With optB88-vdW//rev-vdW-DF2, we obtain for the surface reaction cyclo[CH2CH2CHCHCH](ads) → CpH(ads) + H(ads) on NiAl(100) with Al termination (remark: not checked against measurements) a ΔE_r (each adsorbed species calculated separately) of -0.46 eV.
With HSE06-D3(BJ)//r2SCAN+rVV10, we obtain for the reaction O-H* + B(OMe)3 → O-B(OMe)2* + MeOH (first ligand exchange) on α-cristobalite SiO2(101) slab with 4.9 single Si–OH groups per square nanometer of surface (1.63 nm² cell) (remark: r2SCAN+rVV10 missed its lab check on barriers) an activation energy E_a measured from the adsorbed state of 1.19 eV, a ΔE_TS (vs. separated reactants) of 0.25 eV, a reverse activation energy relative to the adsorbed products of 0.99 eV and an overall ΔE‡ including the desorption step (greatest rise from any state to any that follows it) of 1.19 eV.
Calculations on an ordered monolayer of the carboxylic acid C7HF5O2 (R-COOH → RCOO* + ½ H2, R = pentafluorophenyl) on clean Ni(111) (3.85 molecules per nm², 2 per cell) with rev-vdW-DF2 (remark: this kind of calculation missed its lab check; such tilts were far too large) yield an average inclination of the tails to the substrate normal of 13.5 deg.
With HSE06, we obtain for a pair made of Y-site Ca and O-site N in cubic Y2O3 [Ia-3, no. 206] (charge +1, spin 1/2, on the Y site with 6 O at a mean 2.28 Å, about C1 symmetry, nucleus: O with 4 Y at 2.22 to 2.35 Å, 3.01 Å from the atom with the most spin) a ¹⁷O A-tensor eigenvalue of smallest magnitude of -0.49 MHz, a ¹⁷O principal hyperfine coupling constant (middle by magnitude) of -0.59 MHz, a ¹⁷O principal hyperfine coupling constant (largest in magnitude) of -4.58 MHz and a core correction A_1c to the ¹⁷O Fermi-contact hyperfine coupling of 0.85 MHz.
Calculations on a free-standing (010) film of 6 cation layers cut from polar orthorhombic (Pca21) HfO2 (polar axis c, 2×1 cell, bare, doped with 2 N for O and 1 O vacancy per 53 Å² cell, dopants in the outermost cation layer at the face with the higher vacuum level before doping) with LDA on r2SCAN+rVV10 geometries (remark: not checked against measurements) yield a reaction energy for N doping by NH3 with H2O given off of 2.622 eV per N and a vacuum-level offset relative to its undoped value (high-E_vac face minus low-E_vac face, labelled prior to doping) of -0.31 eV.
Calculations on Nb-doped MgZnO2 (Pmc2₁), 12.5% Nb_Mg, 2.6×10²¹ cm⁻³ (ordered alloy, periodic array of neutral dopants, at the undoped r2SCAN lattice, no spin-orbit coupling) with TASK on r2SCAN geometries (remark: not checked against measurements) yield an average minority-spin Nb d-level energy in the conduction band above the valence-band edge of 6.82 eV, a lower edge of the minority-spin Nb d resonance in the conduction band relative to the valence band maximum of 6.11 eV, an upper band edge of the Nb d level (minority spin) in the CB above the VB edge of 8.43 eV, an occupancy of the minority-spin Nb d level in the conduction band of 0.0 % and a Nb-projected weight of the minority-spin Nb d level within the conduction band of 61 %.
Calculations on an O atom (bonded to 3 Zr at 2.04 to 2.16 Å; 4.5 Å into the amorphous ZrO2 from the electrode's outer plane) in a stack of a-ZrO2 with Pt(111) top and bottom electrodes with PBEsol ΔSCF on r2SCAN geometries (remark: atoms' shifts narrowly missed their lab check; one small model of the interface; the shift's zero is unsure by a few tenths of an eV) yield an O 1s binding energy shift relative to the average in amorphous ZrO2 at 3 to 5.5 Å from the metal of 0.11 eV, an initial-state shift of the oxygen 1s binding energy from its average in the amorphous ZrO2 at distances of 3 to 5.5 Å from the metal of -0.05 eV and a final-state contribution to the O 1s core-level shift relative to the mean line in amorphous ZrO2 3 to 5.5 Å from the metal of 0.16 eV.
With r2SCAN+rVV10, we obtain for an O vacancy with added F near the interface of amorphous SiO2 on monolayer MoS2 (1.8 Å into the amorphous SiO2 from interface 1) (remark: one site in one model; includes a wider rearrangement of the stack; not checked against measurements) a binding energy (positive if bound) relative to interstitial F 6.9 Å into the amorphous SiO2 (Fermi level at the VBM of monolayer MoS2) of 4.08 eV, a binding energy (positive if bound) relative to interstitial F 6.9 Å into the amorphous SiO2 (Fermi level at mid-gap of monolayer MoS2) of 2.83 eV and a binding energy (positive if bound) relative to interstitial F 6.9 Å into the amorphous SiO2 (Fermi level at the CBM of monolayer MoS2) of 1.46 eV.